crystal  space group  functional  result
triclinic C7H8O9PbS  No. 2  r2SCAN+rVV10  calculated least direct gap with spin-orbit coupling 3.49 eV
Ca2Co2P2N  C2/m  r²SCAN  formation energy -0.9 eV per atom
CrPt5Sb  P4/mmm  r²SCAN  electrons per atom (filled shells, Cr 3d) 4.8; band centre from the Fermi level (filled shells, Cr 3d) -1.94 eV; electrons per atom (filled shells, Pt 5d) 9.0; band centre from the Fermi level (filled shells, Pt 5d) -3.48 eV; electrons per atom (filled shells, Sb 5s) 1.6; band centre from the Fermi level (filled shells, Sb 5s) -10.61 eV
Ba2CePtO6  Fm-3m  r²SCAN  mean Bader basin volume (Ba) 22.8 Å³; mean Bader basin volume (Ce) 14.7 Å³; mean Bader basin volume (Pt) 12.1 Å³; mean Bader basin volume (O) 12.9 Å³
rhombohedral Au4Mg3  No. 148  r²SCAN  calculated band gap with spin-orbit coupling 0.00 eV
MnCrS4  C2/m  r2SCAN+rVV10  shear modulus 26.5 GPa; Young's modulus 67.5 GPa; Poisson ratio 0.28; density 3.72 g/cm³; hydrostatic bulk modulus 43.5 GPa; universal anisotropy index 2.3
orthorhombic Ga11Y3  No. 71  r²SCAN  volume 19 Å³ per atom
tetragonal NbPd4Pt4  No. 139  r²SCAN  states at Fermi level with spin-orbit coupling 0.95 per eV per atom
Ca2Au6Zn3  R-3c  r²SCAN  mean interband ε2 from 800 to 2500 nm 38
tetragonal N4NbZr4  No. 87  r²SCAN  interband ε2 (0.5 eV) 46; interband ε2 (0.75 eV) 56; interband ε2 (1 eV) 53; interband ε2 (1.25 eV) 34; interband ε2 (1.5 eV) 29; interband ε2 (2 eV) 22
orthorhombic K4SiSnZn2  No. 38  r²SCAN  field gradient Vzz (Si) -0.75 ×10²¹ V/m²; field gradient's asymmetry (Si) 0.74
monoclinic BiO6Sr2Y  No. 12  r2SCAN+SOC  r2SCAN gap with the coupling 2.71 eV